Crystal, Space group, System, Functional, Remark, Result
stannite Cu₂HgSnTe₄, -, Sn_Cu defect, r2SCAN+rVV10 with HSE06 band edges, further charges may be stable, transition level ε(+2/+1) measured from the VBM 0.00 eV; transition level ε(+2/+1) measured down from the CBM 0.38 eV; transition level ε(+1/0) measured from the VBM 0.38 eV; transition level ε(+1/0) measured down from the CBM 0.01 eV
Ba(OH)Br, Pnma, Va_O defect, r2SCAN with HSE06 band edges, further charges may be stable, transition level ε(+2/0) measured from the VBM 2.18 eV; transition level ε(+2/0) measured down from the CBM 3.57 eV
Ag₂BiSbS₄, Imma, "Va_S defect, Wyckoff position 8h (0, 0.0, 0.75)", DD-RSH-CAM, "further charges may be stable; By its imaginary polar vibration the perfect crystal would distort at 0 K, and these numbers are for the undistorted form", transition level ε(+2/0) measured from the VBM 0.50 eV; transition level ε(+2/0) measured down from the CBM 0.44 eV
AgCuHgSiS4, I-4, Al on Si's site, r2SCAN with HSE06 band edges, -, transition level ε(0/-1) measured from the VBM 0.09 eV; transition level ε(0/-1) measured down from the CBM 1.37 eV
andalusite (Al₂SiO₅), -, "Va_Al defect, Wyck. 4e, frac. coords [0, 0, 0.24]", HSE06, -, transition level ε(-2/-3) measured from the VBM 3.30 eV; transition level ε(-2/-3) measured down from the CBM 3.52 eV
Sr2Bi2O5, P21/m, "Sn on Bi's site, site 2e at 0.62 0.25 0.04", HSE06, -, transition level ε(+1/-1) measured from the VBM 2.03 eV; transition level ε(+1/-1) measured down from the CBM 1.18 eV
TiFeIrAl, F-43m, Si_Al defect, r2SCAN with HSE06 band edges, -, transition level ε(+1/0) measured from the VBM 1.62 eV; transition level ε(+1/0) measured down from the CBM 0.00 eV
TiSnO4, Cmmm, Sn vacancy, r2SCAN with HSE06 band edges, "By its imaginary polar vibration the perfect crystal would distort at 0 K, and these numbers are for the undistorted form", transition level ε(+2/+1) measured from the VBM 0.12 eV; transition level ε(+2/+1) measured down from the CBM 3.29 eV; transition level ε(+1/-1) measured from the VBM 1.12 eV; transition level ε(+1/-1) measured down from the CBM 2.29 eV